First-principles data

Q: What does DFT-LDA give for TaTi₃Si₂Ge₂ [#47] (remark: doubtful: it includes the strain energy of another functional's geometry)?
A: The formation energy is -0.46 eV/atom.

Task: estimate the GGA-PBEsol result for Ti₃C₂Cr [#194].
Answer: formation energy -0.49 eV/atom

Q: What does GGA-PBEsol give for BaLaCo₂O₆ [#123] (FM spin arrangement)?
A: The formation energy is -2.07 eV/atom.

Task: estimate the MACE-MPA-0 (machine-learned potential) result for CuAlAs2P2 [C2].
Answer: formation energy -0.04 eV/atom

Q: What does GGA-PBEsol give for Cu₂Co₅Ni [#123]?
A: The formation energy is 0.10 eV/atom.

Task: estimate the GGA-PBE result for PbAl2ZrSe6 [I-42m].
Answer: formation energy -0.59 eV/atom

Q: What does r²SCAN give for MgZnW₂O₈ [#3] (remark: doubtful: it includes the strain energy of another functional's geometry)?
A: The formation energy is -2.38 eV/atom.

Task: estimate the GGA-PBE result for Zr₂N₂O [#6] (remark: doubtful: it includes the strain energy of another functional's geometry).
Answer: formation energy -2.02 eV/atom

Q: What does r²SCAN give for PbSnF₂Cl₂ [#99]?
A: The formation energy is -1.90 eV/atom.

Task: estimate the GGA-PBE result for ScGe2TaO6 [Amm2] (remark: doubtful: it includes the strain energy of another functional's geometry).
Answer: formation energy -2.30 eV/atom

Task: estimate the SevenNet-0 (machine-learned potential) result for Sc₂PbTiO₆ [#123].
Answer: formation energy -2.18 eV/atom

Task: estimate the MACE-MPA-0 (machine-learned potential) result for Ag5CuIn2 [Pmm2].
Answer: formation energy -0.02 eV/atom

Task: estimate the r2SCAN+rVV10 result for In₂S₂Se [#164] (remark: doubtful: it includes the strain energy of another functional's geometry).
Answer: formation energy -0.50 eV/atom

Q: What does MACE-MPA-0 (machine-learned potential) give for Sr₂TiTaO₆ [#123]?
A: The formation energy is -3.20 eV/atom.

Task: estimate the GGA-PBE result for W₃MoSe₄Te₄ [#156] (remark: doubtful: it includes the strain energy of another functional's geometry).
Answer: formation energy -0.27 eV/atom

Task: estimate the GGA-PBEsol result for NbP₂ [#12].
Answer: formation energy -0.81 eV/atom

Task: estimate the DFT-LDA result for SiGe [P63/mmc].
Answer: formation energy 0.29 eV/atom

Task: estimate the GGA-PBE result for LuCr₄Al₈ [#139].
Answer: formation energy -0.21 eV/atom

Q: What does GGA-PBEsol give for CdHgSeTe [#160]?
A: The formation energy is -0.32 eV/atom.

Task: estimate the PET-OMat-S+D3(BJ) (machine-learned potential) result for IrSbSe [#29].
Answer: formation energy -0.50 eV/atom

Q: What does MACE-MPA-0 (machine-learned potential) give for K₃Ta₂NbO₉ [#123]?
A: The formation energy is -2.74 eV/atom.

Task: estimate the GGA-PBE result for HfRhSi [P-62m].
Answer: formation energy -1.02 eV/atom

Q: What does PBE+U give for Mn₂Au₅O₆ [#162]?
A: The formation energy is -0.82 eV/atom.

Q: What does WC give for ordered Hf₀.₂₅Ti₀.₇₅Si [#47]?
A: The formation energy is -0.57 eV/atom.

Q: What does GGA-PBEsol give for Nb2WVO8 [Cmm2] (remark: not the ground state)?
A: The formation energy is -2.43 eV/atom.

Q: What does PET-OMat-S (machine-learned potential) give for Ta₂NbN₃ [#164]?
A: The formation energy is -0.96 eV/atom.

Q: What does WC give for In₂GaSb₃ [#156]?
A: The formation energy is -0.08 eV/atom.

Task: estimate the GGA-PBE result for Cs₂FeCdGe₆N₆ [#225] (remark: doubtful).
Answer: formation energy 0.61 eV/atom

Q: What does AM05 give for Ni₄AgCuSn₂ [#166] (remark: doubtful: it includes the strain energy of another functional's geometry)?
A: The formation energy is -0.15 eV/atom.

Q: What does r²SCAN give for TaNb₃Si₂C₆ [#156]?
A: The formation energy is -0.09 eV/atom.

Q: What does WC give for ordered Ta₀.₅Nb₀.₅C [#123]?
A: The formation energy is -0.67 eV/atom.

Q: What does LAK give for Al₂O₃ [#148] (remark: doubtful: it includes the strain energy of another functional's geometry)?
A: The formation energy is -3.25 eV/atom.
In experiments on Al2O3 (corundum, R-3c), the formation enthalpy is -1675.7 kJ/mol, or -3.4735 eV/atom (298 K, calorimetry).